Computed values

According to r²SCAN+rVV10, PH3 adsorbed on GaN(0001) with 3/4 of the surface Ga atoms capped by H (coverage 0.95 per nm², intact) (remark: the slab has an unscreened polarization field) has a d_min(P_ads-Ga_surf) of 2.47 Å and a maximum adsorption-induced P–H bond length change of -0.016 Å.